Ni2RhAl in P4/mmm, using the Pt2RhAl cell parameters by r2SCAN → average DOS within approximately ±0.2 eV of the Fermi level 0.851 states/eV per atom, average vF 3.008 10⁵ m/s, degree of spin polarisation around EF -50.49 %, maximum local spin moment 0.684 μ_B
Mg3WN3 in Cmcm by r2SCAN (remark: without LO-TO splitting) → ω_max(Γ) 813 cm⁻¹
RbPtO6Cl in P312, ε = +1% along [0001], all other strain components zero by r2SCAN → mean distance to the closest neighbouring atom 1.871 Å, d_min(Pt–first shell) 1.986 Å, longest center-to-vertex distance in the Pt coordination polyhedron 1.986 Å
Y2ScInN4 in Pmmm, at 2.5 GPa by r2SCAN → longest center-to-vertex distance in the In coordination polyhedron 2.437 Å, (V − V0)/V0 -1.352 %
NaSeO4 in P-1 by LDA (remark: doubtful) → reciprocal of the direction-averaged inverse hole effective mass 6.736 mₑ
Cs2ScLuS4 in P-3m1 by HSE06 → calculated Eg (direct) 3.685 eV
NaGeCl3 in R3c by r2SCAN+D3(BJ)-ATM → enthalpy of formation -1.4 eV per atom
Mg2GeSiN4 in I-4 by optB88-vdW → effective mass of electrons 0.29 mₑ
Ga2AlInAs3Sb in Cm by r2SCAN → lowest zone-centre optic mode frequency (negative when imaginary) 66.76 cm⁻¹
LaNi2Si in R-3m by rev-vdW-DF2 → average vF 4.230 10⁵ m/s
SnSb2Te4 in R-3m by TASK → calculated Eg (direct) 0.621 eV
In7As5Sb2 in I-4m2 by r2SCAN → enthalpy of formation -0.3 eV per atom
KSrRhF6 in P312, +0.5% biaxial strain in the (11-20) plane by OFR2 → calculated band gap Eg 2.2 eV
Ti2CN4 in P-3m1 by LDA → effective mass of electrons 1.22 mₑ
BaNiSnSb in Cmcm by MACE-MPA-0 (machine-learned potential) → lowest zone-centre optic mode frequency (negative when imaginary) 31.11 cm⁻¹
Ti3W2Ru in P4/mmm by r2SCAN → bulk resistivity × MFP, c direction 12.19 10⁻¹⁶ Ω m²
Ti3Al5 in Fmm2 by AM05 → average DOS within approximately ±0.2 eV of the Fermi level 0.935 states/eV per atom
Zr4AuIn3 in P4/mmm by SevenNet-l3i5 (machine-learned potential) (remark: without LO-TO splitting) → ω_max(Γ) 146 cm⁻¹
CdIn2GeO6 in R-3 by r2SCAN → reciprocal of the direction-averaged inverse hole effective mass 1.627 mₑ, VRH shear modulus G 69.39 GPa, E_Hill 180.8 GPa, elastic stiffness constant C11 299.9 GPa, elastic stiffness constant C12 141.5 GPa
Rb4SeTe in P4/mmm, on the lattice of K4SeTe by r2SCAN → calculated band gap Eg 2.4 eV
LiIrO2 in R-3m by PBEsol → enthalpy of formation -1.1 eV per atom
Pt3Pd5 in R-3m, using the Pt3Ag5 cell parameters by LAK (remark: doubtful) → average DOS within approximately ±0.2 eV of the Fermi level 2.238 states/eV per atom
BiAsO4 in Pbcn by PET-OMat-S (machine-learned potential) (remark: without LO-TO splitting) → ω_max(Γ) 778 cm⁻¹
V2Te in I4/mmm by r2SCAN → mass per unit volume 7.974 g/cm³, mean distance to the closest neighbouring atom 2.695 Å, unit-cell edge length a 3.371 Å, c-axis length 8.413 Å, mean distance between the vanadium site and the 10 closest atoms 2.766 Å